Q: What does HSE give for the (110) surface of Ga2GeTe (I-42d) (ending in Ga over GeTe, from the bulk band edges)?
A: The ionization energy is 4.92 eV.

Task: estimate the r2SCAN+U result for the (010) surface of SrNi2Fe(PO4)3 (Imma) (ending in half a plane of O over half a plane of SrPO2, half a plane of O and NiO2).
Answer: filled surface states above valence top 0.57 eV, empty surface states below conduction bottom 0.22 eV and tensile surface stress averaged over directions 1.4 N/m

Q: What does HSE give for As on N's site next to S on N's site in wurtzite GaN (P63mc) (remark: shallow levels aren't counted)?
A: The highest stable charge is 2 e and the lowest stable charge is 1 e.

Q: What does r²SCAN give for monoclinic Nb6C5?
A: The nearest neighbours (Nb–C) is 2.11 Å.

Task: estimate the r2SCAN+rVV10 result for Nb3Se2 (I4/mmm, no. 139).
Answer: computed layer band gap 0.00 eV

Task: estimate the HSE result for Al_Sn in NASICON-type RbSn2P3O12 (6c site (0, 0, 0.15)) (remark: further charges may be stable).
Answer: transition level above valence band (0/-1) 1.07 eV and transition level below conduction band (0/-1) 4.63 eV

Q: What does r2SCAN with HSE06 band edges give for V_O in Nb2TiO7 (Cm, no. 8) (Wyckoff site 2a, (x, y, z) = (0.54, 0, 0.55), atomic chemical potentials minimizing the defect formation energy) (remark: further charges may be stable; By its imaginary polar vibration the perfect crystal would distort at 0 K, and these numbers are for the undistorted form)?
A: The formation energy with Fermi level in mid gap is -1.95 eV.

Q: What does r²SCAN give for CaB3O6H (110) (Pna21, no. 33) (H-terminated, with O and H beneath)?
A: The surface energy is 0.75 J/m².

Q: What does r²SCAN give for Sn5Ba3 (001) (Cmcm, no. 63) (terminated by 2 Ba, with Sn beneath and, on the other side, Sn-terminated, with BaSn3 beneath)?
A: The mean surface energy is 0.65 J/m² and the mean tensile surface stress averaged over directions is 0.4 N/m.

Q: What does HSE give for Cd3Se2S (13-3) (Cc, no. 9) (Cd3Se2S-terminated, with Cd3Se2S beneath, from the bulk band edges)?
A: The electron affinity is 4.69 eV.

Task: estimate the r²SCAN result for IrSc3C4 (112) (Immm, no. 71) (C-terminated, with Sc beneath).
Answer: surface energy 1.60 J/m²

Q: What does r²SCAN give for V_Cu^× in Nb13CuO33 (C2/m, no. 12) (at the Cu-rich extreme)?
A: The unrelaxed formation energy is 0.80 eV.

Q: What does r2SCAN with HSE06 band edges give for Si_i in BaSiN2 (Cmce, no. 64) (remark: further charges may be stable)?
A: The transition level above valence band (+1/0) is 2.58 eV and the transition level below conduction band (+1/0) is 1.54 eV.

Task: estimate the HSE result for Zr_Hf–Ti_Hf in o-HfO2 (Pca21, no. 29).
Answer: transition level above valence band (+2/+1) 0.39 eV, transition level below conduction band (+2/+1) 5.69 eV, transition level above valence band (+1/0) 0.52 eV, transition level below conduction band (+1/0) 5.56 eV, transition level above valence band (0/-1) 3.72 eV and transition level below conduction band (0/-1) 2.37 eV

Q: What does RPA+ on HSE06's orbitals give for H_i diffusion in ZnTe (zinc-blende, 1- charge state) (remark: this method missed its lab check)?
A: The migration barrier (in all three dimensions) is 1.02 eV.

Task: estimate the r²SCAN result for Hg2Y (0001) (P6/mmm, no. 191) (terminated by 2 Hg, with Y beneath).
Answer: work function 4.28 eV

Q: What does HSE give for F_O–F_O in θ-Al2O3 (C2/m, no. 12)?
A: The binding energy (positive if they attract) (Fermi level at the valence band's top) is -0.39 eV, the binding energy (positive if they attract) (Fermi level at mid-gap) is -0.39 eV, the binding energy (positive if they attract) (Fermi level at the conduction band's bottom) is 0.72 eV and the binding energy (positive if they attract) (between neutral defects) is 1.67 eV.

Q: What does r²SCAN give for Nb7P4 (31-3) (C2/m, no. 12) (NbP-terminated, with P beneath)?
A: The outer atoms move out from slab middle (Nb) is -0.13 Å and the outer atoms move out from slab middle (P) is -0.02 Å.

Task: estimate the r2SCAN with HSE06 band edges result for Li_Cd in CdGeP2 chalcopyrite (at the allowed chemical potentials that minimize its formation energy).
Answer: formation energy with Fermi level in mid gap 0.24 eV

Task: estimate the HSE result for Ge_As in As2Se2S (C2/m, no. 12) (Wyckoff 4i, at 0.11 0 0.42 in direct coordinates).
Answer: transition level above valence band (+1/-1) 0.21 eV and transition level below conduction band (+1/-1) 0.90 eV

Task: estimate the HSE result for the (21-30) surface of wurtzite MgSe (P63mc) (ending in MgSe over MgSe, from the bulk band edges).
Answer: electron affinity 3.20 eV

Task: estimate the HSE result for MgCsH3 (10-14) (R-3m, no. 166) (terminated by half a plane of Mg2H2, with 2 H beneath, from the bulk band edges).
Answer: ionization energy 5.38 eV

Q: What does r2SCAN with HSE06 band edges give for V_H in K2OHBr (P21/m, no. 11) (remark: further charges may be stable)?
A: The unpaired electrons (charge 0) is 1 and the unpaired electrons (charge -1) is 0.00.

Task: estimate the r²SCAN result for MnRh2Sb (112) (I4/mmm, no. 139) (MnRh2Sb-terminated, with MnRh2Sb beneath).
Answer: tensile surface stress averaged over directions 2.3 N/m